{"formula": "Li2S", "sg": "P63/mmc", "case": "(11-20) surface, 5.8 Å film", "xc": "LDA", "electron affinity [eV]": 2.35}
{"formula": "intermetallic BaCaSn", "case": "(001) thin film, about 10 Å thick, with Sr for the outermost Ba", "xc": "GGA-PBEsol", "electron affinity [eV]": 2.43}
{"formula": "caesium potassium antimonide", "sg": "Fm3̄m", "case": "(110) facet, 6.0 Å film", "xc": "HSE", "electron affinity [eV]": 1.61, "lab value": "CsK2Sb (cubic, Fm-3m): electron affinity 1.1 eV (p-type photocathode)"}
{"formula": "NaH3O2", "sg": "Pbca", "case": "sheet, 2 layers", "xc": "HISS", "electron affinity [eV]": 0.76}